Relaxed structures from a DFT study of an O vacancy near the interface of orthorhombic Hf0.5Zr0.5O2(100) on amorphous Al2O3

They can include metastable forms and reference structures, such as a clean host or a free molecule. Learned potentials proposed many of the starting structures, and made any amorphous part.

A periodic cell (Al54Hf25O180Zr25, charge +1, net moment 1 μB), relaxed in HSE06:
284
Lattice="11.3069 0 0 0.0483 11.343 0 0 0 24.4208" pbc="T T T"
O 4.512 10.664 0.03
O 6.332 1.39 0.126
O 1.302 3.439 0.157
O 3.598 8.147 0.173
O 4.662 4.36 0.293
O 6.839 8.582 0.284
O 10.071 10.139 0.375
O 9.105 2.199 0.544
O 10.904 6.513 0.515
O 1.923 11.033 0.622
Zr 6.465 10.821 0.912
Zr 8.8 4.227 1.114
Zr 4.105 6.319 1.118
Zr 1.922 1.723 1.156
Zr 11.119 8.443 1.225
Hf 0.974 5.108 1.418
Hf 9.961 0.59 1.533
Hf 5.564 2.892 1.463
Hf 3.291 9.713 1.47
Hf 7.657 7.415 1.681
O 3.795 1.782 1.852
O 6.019 6.261 1.984
O 8.188 10.902 1.961
O 10.576 4.044 2.059
O 1.563 8.582 2.057
O 0.459 1.142 2.514
O 7.33 3.404 2.508
O 2.736 5.636 2.51
O 9.486 7.995 2.471
O 5.125 10.179 2.471
O 8.396 5.69 2.725
O 6.061 1.22 2.787
O 1.595 3.418 2.758
O 3.868 7.96 2.765
O 10.644 10.264 2.84
O 4.894 4.02 3.131
O 0.365 6.407 3.085
O 9.417 1.714 3.227
O 7.147 8.601 3.239
O 2.702 10.871 3.189
Zr 4.362 0.624 3.763
Zr 11.134 2.878 3.781
Zr 6.593 5.118 3.787
Zr 2.109 7.428 3.798
Zr 8.893 9.723 3.795
Hf 7.581 1.826 4.091
Hf 3.078 4.082 4.096
Hf 9.899 6.363 4.107
Hf 5.317 8.655 4.126
Hf 0.864 10.902 4.121
O 3.207 2.035 4.62
O 5.459 6.581 4.612
O 10.023 4.344 4.658
O 0.966 8.862 4.662
O 7.756 11.129 4.672
O 0.172 1.289 5.134
O 6.949 3.562 5.125
O 2.432 5.822 5.104
O 9.241 8.112 5.117
O 4.71 10.392 5.151
O 8.109 5.844 5.346
O 5.838 1.295 5.415
O 1.334 3.551 5.397
O 3.587 8.113 5.397
O 10.382 10.378 5.423
O 8.863 2.051 5.833
O 4.359 4.293 5.806
O 11.154 6.579 5.804
O 6.607 8.845 5.844
O 2.113 11.101 5.856
Zr 1.962 1.8 6.421
Zr 8.749 4.098 6.408
Zr 4.245 6.347 6.399
Zr 11.023 8.637 6.425
Zr 6.52 10.898 6.434
Hf 9.991 0.631 6.74
Hf 5.497 2.878 6.748
Hf 0.977 5.14 6.731
Hf 7.78 7.423 6.723
Hf 3.276 9.694 6.772
O 6.09 6.259 7.226
O 3.79 1.734 7.312
O 10.585 3.998 7.298
O 1.548 8.596 7.306
O 8.332 10.835 7.33
O 0.469 1.127 7.734
O 7.267 3.422 7.732
O 2.751 5.678 7.688
O 9.549 7.956 7.773
O 5.064 10.21 7.823
O 8.46 5.682 7.979
O 3.913 7.96 8.012
O 10.662 10.213 8.031
O 6.148 1.159 8.062
O 1.621 3.406 8.056
O 0.402 6.297 8.448
O 9.42 1.779 8.484
O 4.912 3.998 8.478
O 7.192 8.517 8.462
O 2.707 10.817 8.509
Zr 6.643 5.16 9.011
Zr 2.143 7.382 9.017
Zr 4.403 0.583 9.075
Zr 11.122 2.872 9.058
Zr 8.863 9.712 9.101
Hf 0.842 10.815 9.312
Hf 7.627 1.843 9.432
Hf 3.123 3.998 9.381
Hf 9.905 6.39 9.364
Hf 5.407 8.576 9.421
O 5.405 6.536 9.825
O 0.96 8.812 9.928
O 3.213 1.97 9.954
O 10.089 4.369 9.999
O 7.737 11.171 9.991
O 2.482 5.734 10.234
O 0.218 1.2 10.297
O 7.055 3.595 10.328
O 9.324 8.118 10.425
O 8.088 5.889 10.547
O 4.762 10.338 10.523
O 10.33 10.437 10.638
O 5.759 1.35 10.741
O 1.325 3.486 10.728
O 3.553 8.06 10.671
O 6.808 8.905 11.012
O 8.906 2.023 11.17
O 4.388 4.236 11.224
O 11.144 6.615 11.177
O 2.126 10.93 11.201
Zr 1.874 1.559 11.543
Zr 4.118 6.277 11.644
Zr 8.629 4.162 11.663
Zr 11.077 8.757 11.659
Zr 6.527 10.862 11.725
Hf 0.806 5.054 11.905
Hf 7.892 7.419 11.97
Hf 3.404 9.538 12.125
Hf 10.01 0.614 12.195
Hf 5.329 2.733 12.243
O 5.916 6.851 12.338
O 10.45 4.13 12.658
O 2.367 5.933 12.731
O 8.451 10.684 12.723
O 3.414 1.998 12.765
O 1.519 8.54 12.794
O 0.383 1.654 12.936
O 7.106 3.38 12.969
O 8.317 5.71 13.103
O 9.692 8.09 13.137
O 11.133 10.357 13.117
O 6.116 0.913 13.243
O 5.219 9.789 13.183
O 3.826 7.709 13.439
O 7.403 8.257 13.84
O 9.421 1.982 13.922
O 1.357 3.899 13.906
Al 5.64 7.805 13.893
O 2.887 10.44 13.912
Al 10.96 2.995 13.954
O 4.416 3.831 14.131
Al 2.119 7.162 14.053
Al 8.683 9.512 14.095
Al 2.889 2.947 14.174
Al 1.215 9.911 14.199
Al 7.905 2.726 14.383
O 0.32 6.38 14.474
Al 7.684 5.755 14.752
O 5.933 6.092 14.794
Al 10.189 7.363 14.751
Al 6.408 0.333 14.874
Al 4.223 9.929 15.021
Al 4.479 5.189 15.22
O 1.589 8.422 15.294
O 7.801 10.566 15.282
O 8.075 4.15 15.424
Al 0.969 4.978 15.422
O 2.76 5.825 15.372
O 10.04 9.063 15.413
O 6.979 1.826 15.539
O 2.355 2.135 15.527
O 5.292 8.523 15.494
O 10.803 3.89 15.591
O 0.796 10.977 15.637
O 8.935 6.596 15.745
O 5.084 11.285 15.836
Al 1.695 0.915 16.465
O 3.246 9.899 16.54
Al 9.362 4.012 16.65
Al 11.035 9.97 16.589
O 4.453 4.899 16.975
Al 6.138 8.135 16.997
Al 2.208 8.612 16.961
Al 8.24 10.308 16.975
Al 7.326 1.988 17.238
O 9.078 2.345 17.256
O 1.166 5.241 17.25
O 7.867 8.633 17.338
O 6.657 6.45 17.42
O 9.846 10.933 17.448
Al 2.925 5.661 17.523
Al 4.351 10.949 17.507
O 0.519 1.461 17.691
Al 8.547 6.865 17.691
O 7.326 0.286 17.797
O 2.836 0.651 17.797
O 3.078 7.382 17.842
O 0.704 9.134 17.805
Al 5.944 4.868 17.944
O 6.452 3.211 18.009
O 8.969 5.061 18.007
O 5.304 9.322 17.963
Al 10.171 1.256 18.13
O 10.316 7.123 18.291
Al 0.209 5.832 18.638
O 5.075 0.161 19.048
Al 1.697 1.12 19.108
O 3.091 5.338 19.335
Al 11.312 8.324 19.299
Al 6.921 0.033 19.514
O 1.182 6.989 19.552
O 1.644 2.848 19.745
O 5.835 4.959 19.703
O 7.964 6.779 19.706
Al 4.968 9.21 19.656
O 10.158 2.066 19.752
O 10.816 4.709 19.81
Al 3.027 7.235 19.837
O 0.55 11.224 19.848
Al 9.01 5.135 19.984
O 3.199 9.199 19.976
O 8.725 0.129 20.14
O 4.988 7.481 20.093
O 9.757 8.964 20.08
O 4.417 2.783 20.27
Al 3.033 3.856 20.251
O 2.792 0.566 20.42
O 6.764 1.577 20.369
Al 0.047 3.158 20.405
Al 6.239 3.332 20.392
O 8.103 3.673 20.379
O 6.464 9.911 20.371
Al 4.482 1.015 20.464
Al 6.34 6.432 20.481
Al 10.313 10.638 20.57
Al 8.57 1.927 20.662
Al 1.991 10.327 20.749
O 0.743 8.999 20.925
Al 8.805 7.769 21.083
O 9.335 6.102 21.56
O 3.025 7.076 21.837
O 2.465 4.292 21.949
O 4.926 0.025 21.958
O 7.264 8.272 21.978
O 0.186 2.771 22.134
O 6.666 5.792 22.099
Al 6.35 9.981 22.122
O 6.038 3.236 22.254
O 10.51 10.806 22.326
O 8.724 2.008 22.449
Al 0.214 8.199 22.377
O 0.382 6.445 22.487
O 2.155 10.646 22.507
Al 2.021 5.887 22.667
O 9.723 8.313 22.685
Al 1.776 2.973 22.937
Al 4.153 7.857 22.956
Al 3.563 0.122 23.141
Al 7.209 2.371 23.33
Al 5.825 4.694 23.296
Al 10.014 6.006 23.258
Al 6.975 7.168 23.326
Al 9.241 9.973 23.255
O 7.571 10.617 23.261
Al 10.195 2.473 23.447
O 2.842 1.71 23.489
Al 0.706 10.8 23.617
O 5.237 6.584 23.698
O 9.921 4.276 23.758
O 0.731 8.954 23.846
O 11.264 1.109 24.239
O 8.304 6.377 24.327
O 7.073 3.861 24.38
O 2.329 5.844 24.393

A periodic cell (Al54Hf25O180Zr25, charge +1, net moment 1 μB), relaxed in HSE06:
284
Lattice="11.3069 0 0 0.0483 11.343 0 0 0 24.4208" pbc="T T T"
O 3.525 8.205 0.04
O 4.541 10.685 0.046
O 6.222 1.496 0.122
O 1.42 3.414 0.14
O 4.73 4.539 0.164
O 5.911 7.287 0.175
O 7.998 8.597 0.151
O 8.958 2.148 0.442
O 10.197 10.151 0.438
O 10.968 6.439 0.494
O 1.867 10.996 0.494
Zr 4.197 6.45 1.004
Zr 6.413 11.073 1.024
Zr 1.918 1.667 1.116
Zr 8.83 4.255 1.089
Zr 11.097 8.3 1.253
Hf 1.07 5.078 1.403
Hf 3.266 9.727 1.438
Hf 5.565 3.013 1.476
Hf 9.911 0.645 1.57
Hf 7.552 7.307 1.629
O 3.794 1.819 1.778
O 10.614 4.006 2.009
O 1.545 8.603 2.045
O 8.19 10.963 1.954
O 5.951 6.068 2.188
O 0.455 1.157 2.495
O 7.332 3.412 2.533
O 2.818 5.666 2.497
O 9.484 7.955 2.515
O 5.088 10.242 2.472
O 6.061 1.224 2.714
O 8.4 5.694 2.718
O 3.885 8.015 2.696
O 1.614 3.446 2.759
O 10.57 10.334 2.901
O 0.381 6.424 3.04
O 7.089 8.599 3.123
O 2.664 10.935 3.115
O 9.409 1.783 3.215
O 4.889 3.909 3.203
Zr 4.336 0.653 3.74
Zr 11.148 2.908 3.77
Zr 2.128 7.433 3.762
Zr 8.853 9.695 3.77
Zr 6.591 5.124 3.852
Hf 7.576 1.846 4.093
Hf 3.076 4.109 4.095
Hf 9.894 6.389 4.085
Hf 5.31 8.674 4.121
Hf 0.835 10.91 4.114
O 3.174 2.037 4.608
O 10.021 4.356 4.639
O 0.959 8.862 4.638
O 7.739 11.138 4.64
O 5.457 6.626 4.668
O 0.156 1.301 5.121
O 2.422 5.846 5.103
O 9.215 8.117 5.12
O 4.69 10.414 5.127
O 6.951 3.54 5.168
O 8.109 5.845 5.346
O 5.816 1.308 5.381
O 1.33 3.568 5.395
O 3.57 8.138 5.367
O 10.381 10.374 5.448
O 8.858 2.047 5.824
O 4.362 4.316 5.816
O 11.145 6.587 5.789
O 6.623 8.873 5.804
O 2.103 11.108 5.835
Zr 1.951 1.808 6.41
Zr 8.752 4.098 6.409
Zr 4.237 6.371 6.401
Zr 11.02 8.638 6.417
Zr 6.511 10.915 6.412
Hf 9.986 0.63 6.736
Hf 5.493 2.888 6.75
Hf 0.971 5.155 6.724
Hf 7.772 7.433 6.72
Hf 3.263 9.71 6.758
O 6.085 6.271 7.237
O 3.781 1.741 7.301
O 10.583 4.004 7.293
O 1.542 8.608 7.3
O 8.316 10.847 7.321
O 0.463 1.13 7.727
O 7.267 3.429 7.744
O 2.739 5.686 7.69
O 9.538 7.963 7.767
O 5.055 10.222 7.8
O 8.455 5.689 7.976
O 3.906 7.97 7.997
O 10.649 10.22 8.039
O 6.139 1.171 8.051
O 1.613 3.412 8.055
O 0.391 6.311 8.441
O 7.178 8.531 8.446
O 9.412 1.787 8.482
O 4.906 4 8.482
O 2.698 10.826 8.499
Zr 6.638 5.165 9.012
Zr 2.135 7.388 9.011
Zr 4.394 0.589 9.065
Zr 11.116 2.876 9.054
Zr 8.852 9.721 9.094
Hf 0.834 10.821 9.307
Hf 7.619 1.851 9.431
Hf 3.113 4.003 9.378
Hf 9.897 6.396 9.36
Hf 5.398 8.581 9.414
O 5.395 6.543 9.824
O 0.952 8.816 9.924
O 3.205 1.974 9.951
O 10.085 4.373 10
O 7.725 11.178 9.986
O 2.473 5.74 10.232
O 0.212 1.206 10.292
O 7.046 3.599 10.335
O 9.313 8.123 10.417
O 8.081 5.891 10.545
O 4.753 10.341 10.508
O 10.322 10.442 10.637
O 5.748 1.353 10.745
O 1.318 3.49 10.73
O 3.542 8.065 10.662
O 6.796 8.908 11.004
O 8.898 2.028 11.171
O 4.376 4.238 11.233
O 11.136 6.616 11.175
O 2.117 10.935 11.196
Zr 1.866 1.565 11.543
Zr 4.105 6.28 11.64
Zr 8.62 4.162 11.665
Zr 11.068 8.76 11.654
Zr 6.514 10.866 11.724
Hf 0.792 5.055 11.906
Hf 7.88 7.422 11.964
Hf 3.39 9.542 12.116
Hf 9.998 0.612 12.189
Hf 5.317 2.735 12.252
O 5.906 6.847 12.335
O 10.444 4.127 12.665
O 2.358 5.921 12.737
O 8.441 10.682 12.712
O 3.403 1.988 12.774
O 1.508 8.536 12.79
O 0.368 1.649 12.933
O 7.095 3.387 12.977
O 8.311 5.712 13.102
O 9.679 8.087 13.126
O 11.122 10.356 13.114
O 5.2 9.8 13.169
O 6.121 0.922 13.252
O 3.815 7.705 13.429
O 7.387 8.263 13.831
O 9.403 1.976 13.927
O 1.353 3.874 13.928
Al 5.627 7.799 13.887
O 2.872 10.438 13.905
Al 10.947 2.983 13.959
Al 2.112 7.159 14.051
Al 8.669 9.514 14.087
Al 2.882 2.913 14.204
O 4.411 3.801 14.155
Al 1.202 9.911 14.198
Al 7.888 2.723 14.392
O 0.311 6.371 14.469
Al 10.178 7.36 14.737
Al 7.678 5.744 14.751
O 5.927 6.087 14.792
Al 6.395 0.352 14.889
Al 4.21 9.941 15.014
Al 4.486 5.169 15.229
O 1.582 8.418 15.29
O 7.783 10.572 15.268
O 8.072 4.145 15.434
Al 0.953 4.965 15.418
O 2.762 5.807 15.381
O 10.03 9.059 15.396
O 5.272 8.525 15.481
O 6.954 1.847 15.568
O 2.358 2.098 15.564
O 10.791 3.872 15.6
O 0.785 10.973 15.639
O 8.923 6.601 15.734
O 5.063 11.299 15.835
Al 1.686 0.886 16.512
O 3.225 9.922 16.532
Al 11.011 9.972 16.579
Al 9.356 3.989 16.663
O 4.463 4.898 16.988
Al 6.13 8.133 16.98
Al 2.195 8.627 16.956
Al 8.213 10.309 16.959
O 1.15 5.239 17.238
Al 7.295 2.005 17.274
O 9.053 2.335 17.299
O 7.859 8.63 17.319
O 6.653 6.456 17.422
O 9.816 10.921 17.429
Al 2.913 5.66 17.48
Al 4.338 10.948 17.512
O 0.495 1.391 17.743
Al 8.539 6.871 17.666
O 7.286 0.28 17.777
O 3.076 7.379 17.793
O 0.691 9.156 17.803
O 2.819 0.634 17.865
O 5.322 9.348 17.927
Al 5.926 4.91 18.005
O 8.966 5.071 17.997
O 6.435 3.238 18.079
Al 10.134 1.212 18.179
O 10.296 7.139 18.285
Al 0.198 5.85 18.617
O 5.049 0.125 19.078
Al 1.668 1.103 19.173
O 3.099 5.347 19.305
Al 11.308 8.338 19.294
Al 6.942 0.013 19.5
O 1.185 7.009 19.507
Al 4.987 9.24 19.621
O 1.668 2.854 19.748
O 7.928 6.767 19.747
O 10.191 2.092 19.755
O 10.82 4.737 19.802
O 5.855 4.992 19.785
Al 3.037 7.247 19.769
O 3.193 9.203 19.837
Al 8.998 5.132 19.956
O 4.97 7.505 20.016
O 0.548 11.21 19.968
O 8.785 0.13 20.063
O 9.772 8.934 20.116
Al 3.062 3.873 20.233
O 6.819 1.573 20.282
O 4.443 2.79 20.273
Al 6.287 3.31 20.328
O 8.125 3.667 20.337
Al 0.066 3.191 20.399
O 6.486 9.908 20.373
O 2.771 0.558 20.527
Al 4.474 1.028 20.466
Al 8.598 1.929 20.622
Al 6.283 6.499 20.578
Al 2.039 10.261 20.725
Al 10.292 10.596 20.681
O 0.764 8.985 20.949
Al 8.825 7.728 21.089
O 9.249 6.011 21.586
O 2.976 7.184 21.795
O 2.525 4.309 21.937
O 5.031 0.153 21.952
O 7.315 8.277 21.968
O 0.229 2.763 22.115
Al 6.33 10.042 22.128
O 6.223 3.181 22.216
O 6.278 5.991 22.325
O 8.792 1.972 22.385
O 0.408 6.38 22.448
Al 0.211 8.144 22.374
O 2.727 10.107 22.421
O 10.37 10.648 22.448
Al 2.083 5.915 22.648
O 9.76 8.143 22.708
Al 3.568 8.565 22.749
Al 1.817 2.969 22.894
Al 3.667 0.11 23.099
Al 10.042 5.947 23.243
Al 5.932 4.548 23.258
O 7.464 10.691 23.332
O 2.784 1.603 23.378
Al 7.368 2.303 23.414
Al 10.214 2.446 23.401
Al 7.179 7.23 23.392
Al 9.009 9.681 23.521
O 9.996 4.205 23.75
O 0.743 8.901 23.836
Al 0.339 10.702 23.839
O 11.206 1.14 24.267
O 8.39 6.116 24.34
O 7.088 3.826 24.414
O 2.386 5.863 24.377

A periodic cell (Al54Hf25O180Zr25), relaxed in HSE06:
284
Lattice="11.3069 0 0 0.0483 11.343 0 0 0 24.4208" pbc="T T T"
O 6.297 1.483 0.109
O 4.47 10.732 0.062
O 1.246 3.426 0.17
O 3.635 8.158 0.155
O 4.686 4.386 0.289
O 6.867 8.643 0.348
O 9.932 10.018 0.335
O 10.95 6.503 0.524
O 9.118 2.244 0.555
O 1.894 11.046 0.601
Zr 6.454 10.879 0.87
Zr 8.809 4.278 1.086
Zr 4.111 6.35 1.106
Zr 1.912 1.71 1.16
Zr 11.085 8.445 1.191
Hf 5.546 2.933 1.45
Hf 0.982 5.106 1.427
Hf 9.909 0.558 1.481
Hf 3.266 9.707 1.451
Hf 7.652 7.414 1.701
O 3.777 1.815 1.863
O 6.011 6.279 2.034
O 8.157 10.936 1.984
O 10.569 4.069 2.071
O 1.532 8.588 2.062
O 0.412 1.144 2.477
O 7.313 3.425 2.497
O 2.736 5.638 2.527
O 9.488 7.975 2.502
O 5.092 10.179 2.481
O 8.392 5.689 2.742
O 6.045 1.23 2.773
O 1.585 3.409 2.767
O 3.845 7.966 2.765
O 10.623 10.268 2.805
O 0.366 6.383 3.116
O 9.399 1.707 3.207
O 4.884 4.029 3.153
O 2.672 10.903 3.169
O 7.145 8.615 3.267
Zr 4.351 0.626 3.74
Zr 11.102 2.876 3.752
Zr 6.581 5.123 3.787
Zr 2.09 7.428 3.788
Zr 8.877 9.733 3.784
Hf 7.568 1.832 4.064
Hf 3.063 4.089 4.094
Hf 9.891 6.368 4.107
Hf 5.3 8.668 4.113
Hf 0.841 10.905 4.093
O 3.201 2.037 4.626
O 5.447 6.592 4.629
O 10.01 4.343 4.666
O 0.944 8.868 4.659
O 7.745 11.135 4.679
O 0.167 1.288 5.116
O 6.945 3.56 5.126
O 2.422 5.827 5.117
O 9.228 8.12 5.129
O 4.694 10.4 5.151
O 5.826 1.3 5.409
O 1.323 3.553 5.402
O 8.098 5.848 5.355
O 3.569 8.122 5.396
O 10.364 10.386 5.408
O 8.86 2.054 5.824
O 4.35 4.298 5.816
O 11.141 6.584 5.818
O 2.095 11.097 5.847
O 6.588 8.853 5.857
Zr 1.955 1.798 6.401
Zr 8.743 4.099 6.399
Zr 4.238 6.356 6.391
Zr 11.012 8.643 6.413
Zr 6.51 10.903 6.423
Hf 9.981 0.636 6.725
Hf 5.49 2.88 6.737
Hf 0.973 5.142 6.725
Hf 7.77 7.431 6.718
Hf 3.266 9.7 6.761
O 6.082 6.263 7.236
O 3.783 1.734 7.313
O 10.577 4.002 7.304
O 1.538 8.599 7.307
O 8.323 10.84 7.332
O 0.456 1.132 7.723
O 7.259 3.424 7.733
O 2.745 5.679 7.694
O 9.54 7.961 7.778
O 5.053 10.215 7.826
O 8.452 5.684 7.983
O 3.906 7.964 8.012
O 10.656 10.215 8.023
O 6.142 1.161 8.062
O 1.615 3.406 8.056
O 9.411 1.78 8.482
O 4.908 3.997 8.483
O 0.396 6.296 8.456
O 7.186 8.522 8.469
O 2.697 10.823 8.508
Zr 11.115 2.874 9.047
Zr 6.636 5.162 9.006
Zr 2.135 7.384 9.011
Zr 4.395 0.587 9.066
Zr 8.858 9.714 9.092
Hf 0.834 10.816 9.301
Hf 7.619 1.845 9.428
Hf 3.114 4.003 9.37
Hf 9.896 6.393 9.358
Hf 5.398 8.582 9.416
O 5.399 6.54 9.828
O 0.953 8.815 9.927
O 3.21 1.976 9.954
O 10.084 4.37 10.003
O 7.733 11.172 9.995
O 2.479 5.737 10.233
O 0.217 1.2 10.289
O 7.051 3.594 10.331
O 9.318 8.12 10.426
O 8.082 5.889 10.549
O 4.758 10.341 10.528
O 10.325 10.438 10.637
O 5.754 1.349 10.743
O 1.319 3.488 10.725
O 3.547 8.065 10.672
O 6.798 8.905 11.02
O 8.903 2.022 11.173
O 4.386 4.239 11.229
O 11.139 6.617 11.18
O 2.124 10.93 11.204
Zr 1.871 1.56 11.533
Zr 4.117 6.28 11.638
Zr 8.627 4.161 11.661
Zr 11.074 8.758 11.656
Zr 6.525 10.862 11.724
Hf 0.801 5.054 11.899
Hf 7.888 7.419 11.969
Hf 3.404 9.541 12.128
Hf 10.006 0.61 12.193
Hf 5.326 2.735 12.239
O 5.915 6.846 12.342
O 10.448 4.128 12.66
O 2.365 5.933 12.723
O 8.45 10.681 12.732
O 3.413 1.988 12.76
O 1.517 8.538 12.794
O 0.379 1.651 12.93
O 7.104 3.378 12.973
O 8.318 5.707 13.104
O 9.69 8.085 13.135
O 11.133 10.354 13.116
O 6.124 0.914 13.248
O 5.217 9.794 13.194
O 3.828 7.707 13.437
O 7.401 8.254 13.841
O 9.421 1.976 13.923
O 1.359 3.893 13.899
Al 5.641 7.797 13.899
O 2.885 10.433 13.92
Al 10.96 2.99 13.952
O 4.417 3.809 14.132
Al 2.124 7.156 14.051
Al 8.682 9.504 14.102
Al 2.885 2.931 14.17
Al 1.212 9.9 14.2
Al 7.901 2.712 14.383
O 0.322 6.371 14.473
Al 10.189 7.352 14.745
Al 7.689 5.742 14.754
O 5.936 6.078 14.791
Al 6.41 0.32 14.876
Al 4.225 9.925 15.028
Al 4.479 5.178 15.206
O 2.769 5.818 15.349
O 1.598 8.412 15.292
O 7.798 10.55 15.296
O 8.079 4.135 15.426
Al 0.978 4.968 15.415
O 10.048 9.048 15.408
O 6.995 1.804 15.549
O 2.331 2.124 15.519
O 5.291 8.511 15.503
O 10.807 3.878 15.594
O 0.791 10.961 15.641
O 8.936 6.59 15.74
O 5.083 11.285 15.839
Al 1.685 0.902 16.466
O 3.254 9.893 16.549
Al 11.032 9.952 16.596
Al 9.364 3.982 16.657
O 4.46 4.877 16.957
Al 6.132 8.125 17.015
Al 2.22 8.6 16.958
Al 8.223 10.295 16.995
O 1.196 5.221 17.234
Al 7.329 1.952 17.254
O 9.079 2.32 17.283
O 7.871 8.614 17.342
O 6.659 6.437 17.421
Al 2.946 5.647 17.527
Al 4.356 10.946 17.52
O 9.836 10.906 17.452
O 0.502 1.428 17.698
Al 8.562 6.862 17.692
O 7.306 0.26 17.83
O 2.834 0.651 17.79
O 3.101 7.368 17.817
O 0.719 9.124 17.805
Al 5.955 4.841 17.917
O 6.441 3.178 18
O 8.947 5.051 17.993
O 5.336 9.348 17.971
Al 10.158 1.214 18.173
O 10.348 7.098 18.276
Al 0.249 5.819 18.622
O 5.067 0.141 19.083
Al 1.675 1.103 19.102
O 3.116 5.318 19.328
Al 0.053 8.303 19.308
O 1.227 6.966 19.534
Al 6.91 0.002 19.572
O 1.653 2.835 19.744
O 10.838 4.668 19.736
O 5.852 4.938 19.674
O 7.996 6.799 19.701
Al 4.981 9.224 19.673
O 10.171 2.048 19.779
Al 3.077 7.232 19.841
Al 9.037 5.096 19.941
O 0.514 11.192 19.862
O 5.013 7.466 19.952
O 3.212 9.195 19.963
O 8.729 0.119 20.103
O 9.813 8.911 20.087
O 4.427 2.773 20.254
O 8.108 3.653 20.331
Al 3.045 3.842 20.252
O 2.764 0.551 20.391
O 6.77 1.567 20.404
Al 0.059 3.151 20.407
Al 6.245 3.32 20.37
Al 6.347 6.432 20.376
Al 4.442 1.016 20.473
O 6.434 9.9 20.474
Al 10.276 10.593 20.587
Al 8.573 1.917 20.668
Al 1.988 10.314 20.744
O 0.811 8.949 20.935
Al 8.937 7.684 21.101
O 9.421 6.003 21.497
O 3.164 7.078 21.846
O 4.842 0.13 21.989
O 2.523 4.27 21.955
O 6.692 6.036 22.046
O 0.182 2.794 22.138
O 6.07 3.39 22.218
O 7.747 8.529 22.196
Al 6.122 9.986 22.238
O 10.362 10.621 22.338
O 8.708 2.046 22.449
Al 0.385 8.137 22.41
O 0.534 6.378 22.472
O 2.08 10.706 22.487
Al 2.175 5.882 22.677
O 9.954 8.036 22.779
Al 4.336 7.993 22.923
Al 1.758 3.004 22.953
Al 3.488 0.149 23.167
Al 10.105 6.078 23.213
Al 9.021 9.709 23.197
Al 7.178 2.441 23.3
Al 5.89 4.834 23.302
Al 6.998 7.342 23.335
O 7.414 10.693 23.356
O 2.805 1.741 23.519
Al 10.177 2.507 23.451
Al 0.618 10.773 23.582
O 9.93 4.329 23.75
O 5.322 6.589 23.777
O 0.803 8.965 23.875
O 11.179 1.051 24.182
O 7.103 3.927 24.353
O 2.376 5.811 24.416
O 8.28 6.432 24.354
